Computed values

## gas-phase reaction YCp2(OtBu) → YCp2 + OtBu
ωB97M-V//PBE0-D3(BJ) results
remark: not checked against measurements
reaction enthalpy for bond cleavage at 298 K: 494.9 kJ mol⁻¹
Δ_rG (298 K, 1 bar): 443 kJ mol⁻¹
Δ_rG (500 K, 1 bar): 404 kJ mol⁻¹
Δ_rG (700 K, 1 bar): 366 kJ mol⁻¹

## gaseous MoO2Cl2(NHMe2), name: dichloro(dimethylamine)dioxomolybdenum
binary-encounter-Bethe (BEB) theory on Hartree-Fock orbitals with an ωB97M-V threshold results
remark: not checked against measurements; Hartree-Fock's electronic state may differ from DFT's
100 eV total electron ionisation (EI) cross-section: 19.1 Å²
200 eV total electron ionisation (EI) cross-section: 15.6 Å²
500 eV total electron ionisation (EI) cross-section: 9.41 Å²
1000 eV total electron ionisation (EI) cross-section: 5.76 Å²

## tungsten carbide [P-6m2], diffusion of interstitial Mn
DFT-r2SCAN results
net Bader charge of the Mn atom in the transition state: 0.16 e
m_Mn at the TS: 1.17 Bohr magnetons
transition-state relaxation volume: 13.2 Å^3
nearest manganese-carbon distance at the transition state: 1.98 Å
nearest manganese-tungsten distance at the transition state: 2.20 Å

## GeH4 on hydroxylated monoclinic HfO2(-111) with 2.3 terminal and 2.3 bridging OH per nm², adsorbed without dissociation, 0.76/nm²
RPBE-D3//r²SCAN+rVV10 results
remark: not checked against measurements
energy of adsorption, negative when adsorption is favorable: -0.38 eV

## the aqueous cleavage of the Si-O bond of SiF-O at a corner of the cage Si4O6, whose other corners bear H (a cluster model of SiO2) by HF2⁻, 3 further explicit waters, etchant at 1 mol/L, associative path
PBE0-D3(BJ)/SMD//B3LYP-D4 results
remark: this method missed its lab check
G(reactant complex) − G(separated reactants) at 25 °C: 33.9 kJ mol⁻¹
ΔG of TS1 for Si-F bond formation at 25 °C with respect to the separate reactants: 37.7 kJ mol⁻¹
relative Gibbs energy of intermediate 1 (adduct, 25 °C, separated reactants = 0): -6.4 kJ mol⁻¹
G_rel of the second TS (H transfer and Si–F bond formation, 25 °C, zero at the isolated reactants): 6.1 kJ mol⁻¹
Gibbs free energy of the second intermediate (adduct) relative to the separated reactants at 25 °C: -23.3 kJ mol⁻¹
Gibbs energy ΔG of the post-reactive complex relative to the reactants at infinite separation (25 °C): -83.3 kJ mol⁻¹

## gas-phase reaction SiH2Cl2 → SiCl2 + H2
rev-vdW-DF2//PBE0-D3(BJ) results
remark: the same calculation in ωB97M-V missed its lab check on main-group barriers
single-step activation enthalpy at 298 K: 271.9 kJ mol⁻¹

## SiH4/Si(111):OH, with each top-layer Si bonded to a single OH, adsorbed without dissociation, 0.87/nm²
RPBE-D3//r²SCAN+rVV10 results
remark: not checked against measurements; an idealized termination
energy of adsorption, negative when adsorption is favorable: -0.19 eV

## amorphous In-Ga-Zn oxide (In:Ga:Zn = 5:1:6), O atom (bonded to 1 In and 3 Zn; 2.57 Å from the defect) at an O vacancy (charge 0; the missing O was bonded to 2 In and 2 Zn; nearest metals In at 1.4 Å, Zn at 2.2 Å, Zn at 2.6 Å, Zn at 2.6 Å and In at 2.7 Å)
DFT-r2SCAN results
remark: such values missed their lab check; a learned potential made the glass
nuclear quadrupole coupling constant C_Q of ¹⁷O: -1.63 MHz
quadrupolar asymmetry: 0.78

## the gas-phase dissociative electron attachment e⁻ + GeH2(SMe2) → GeH2⁻ + Me2S
ωB97M-V//ωB97X-D3(BJ) results
remark: not checked against measurements
thermochemical reaction threshold ΔE(0 K): -0.08 eV

## one Ru atom filling a monovacancy 4.3 Å beneath the Rh(111) surface
r²SCAN+rVV10 on rescaled rev-vdW-DF2 geometries results
remark: the same calculation in rev-vdW-DF2 missed its lab check on pure metals; the slab may have a lower magnetic state
substitution energy E_sub (Ru on the Rh site, elemental solid reference states): 0.03 eV

## gallium nitride, O-for-N substitution, +1 charge state, 1 × 10²⁰ defects per cm³, excluding scattering by free carriers, isotropic average
r²SCAN + T-matrix and Boltzmann transport results
remark: this method missed its lab check on dopants that give free carriers; the defect's scattering is probably a little low
reduction in lattice thermal conductivity at room temperature: 18 %
Δ(1/κ) at room temperature: 0.92 m K/kW

## freestanding (001)-oriented film of θ-phase Al2O3 (C2/m, 8 cation layers thick), indices defined for lattice constants 11.8, 2.9, 5.6 Å, nothing adsorbed
r²SCAN+rVV10 results
remark: not checked against measurements
average metal–oxygen bond distance for surface O bonded to 2 cations: 1.66 Å
mean QTAIM charge of surface O with 2 nearest-neighbour cations: -1.61 e
average metal–oxygen bond distance for surface O bonded to 3 cations: 1.86 Å
mean QTAIM charge of surface O with 3 nearest-neighbour cations: -1.66 e
average metal–oxygen bond distance for surface O bonded to 4 cations: 1.98 Å
mean QTAIM charge of surface O with 4 nearest-neighbour cations: -1.68 e

## gaseous Se(SiH3)⁻, singlet, anion of: (silyl)selenium
ωB97X-D3(BJ) results
zero-point energy: 0.677 eV
lowest harmonic vibrational frequency: 466 cm-1
highest vibrational frequency in the harmonic approximation: 2117 cm-1

## α-cristobalite SiO2(101) surface with 4.9 single silanol groups per nm², band of the O-H stretch of hydrogen-bonded OH bonded to Si (the lower in wavenumber of 2 such; one mode per cell) at the reacting site after the step O-H* + Mo(NtBu)2(NMe2)2 → O-Mo(NtBu)2(NMe2)* + HNMe2, simulation cell of 1.6 nm²
r²SCAN+rVV10 results
remark: the product may have lower forms
average length of the stretching bonds: 0.996 Å
Cartesian IFC between the bonded atoms in the bond direction: 33.5 eV/Å²
hydrogen-to-nitrogen distance in the hydrogen bond: 1.78 Å

## gas-phase dissociation EtOH → CH3CHOH + H, parent molecule: ethanol
B2GP-PLYP-D3(BJ)//ωB97X-D3(BJ) results
remark: not checked against measurements
bond dissociation energy D_0: 3.91 eV

## dangling bond on a Ga atom back-bonded to two As and one O, near the interface between Al2O3 and GaAs(001) terminated by Ga, 0.8 Å into the GaAs from interface 1, the upper cation-terminated (001) face of GaAs against Al2O3, total charge 0, reaction: Ga• + H2O → Ga-OH + H
HSE06 + transition-state theory with a kT/h prefactor results
remark: one path at one site in one model; the released atom ends up bonded, not free; an end point may not be fully relaxed; more than one step, with one saddle converged; the products have a lower arrangement; not checked against measurements
base-10 logarithm of the reverse rate constant (s⁻¹) including zero-point energy at 125 °C: 8.0
base-10 logarithm of the reverse rate constant (s⁻¹) including zero-point energy at 400 °C: 10.2